DFT results

InB4N4P (space group R3m), neutral B vacancy (site 1 of 4), 40-atom cell, from the pure elements by hybrid DFT (HSE06) (remark: doubtful: it includes the strain energy of another functional's geometry) => E_form 1.77 eV
CsZn₄As₃ (space group P4/mmm, #123), substitutional Rb impurity at the Cs site (Rb_{Cs}), 1 in 4 by hybrid DFT (HSE06) => calculated widest DOS gap near the Fermi level EF 0.636 eV, calculated energy of the lowest unoccupied state relative to the highest occupied state 0.636 eV
Ti₂Zr₂MoC₅ (space group R3m, #160), neutral antisite Zr on the Mo sublattice (Zr_{Mo}), 40-atom cell by SG4 => average DOS within approximately ±0.4 eV of the Fermi level 0.251 states/eV per atom
La₅Nb₂O₁₂ (space group C2/m, #12) by BEEF-vdW => average DOS within approximately ±0.4 eV of the Fermi level 0.114 states/eV per atom
V₄Ru₃Co(110) surface (space group P4/mmm, #123), 10.5 Å film by DFT (PBEsol) => average DOS within approximately ±0.2 eV of the Fermi level 1.114 states/eV per atom, spin polarization near the Fermi level 1.18 %, maximum local spin moment 0.627 μ_B
Pt₄Ag₂SeS₅ (space group Cm, #8) by PET-OMat-S+D3(BJ) (machine-learned potential) => modulus of rigidity (Hill average) 26.78 GPa, Hill-averaged Young's modulus 72.12 GPa, highest Gamma-point phonon wavenumber of the calculated cell 350.4 cm^-1, energy of mixing ΔE_mix (reference states: Pt₂AgSe₃ and Pt₂AgS₃, both in space group P3̄m1) 3.079 meV atom⁻¹, isotropic Poisson ratio (VRH) 0.347, polycrystalline longitudinal elastic wave velocity vl 3.488 km s⁻¹
MnAlB(010) surface (space group C2/m, #12), 8.7 Å film by DFT (r2SCAN) => net magnetic moment μ 0.43 Bohr magnetons per atom
Ge₆S₃Se₂Te (space group Cm, #8), neutral antisite Se on the Ge sublattice (Se_{Ge}) (next to 4 S, 1 Se and 1 Te), 36-atom cell, from the pure elements by DFT (LDA) (remark: doubtful: it includes the strain energy of another functional's geometry) => E_form 1.37 eV
In₅N₂P₃(010) surface (space group Cm, #8), 5.8 Å film by optB88-vdW => conduction band minimum below the vacuum level 4.48 eV
MgSc₃Ir₂ (space group P4/mmm, #123) by rev-vdW-DF2 (remark: doubtful: it includes the strain energy of another functional's geometry) => formation energy per atom -0.73 eV atom⁻¹
BaZn₂Bi₂(101̄1) surface (space group P3̄m1, #164), 3.6 Å film by DFT (PBEsol) => conduction band minimum below the vacuum level 3.77 eV
In2Ga2SeTe3 (space group P3m1), Pb substituting for In (site 1 of 2), 1 in 8 by rev-vdW-DF2 (remark: doubtful) => net spin magnetic moment per cell 0.327 μ_B, maximum local spin moment 0.057 μ_B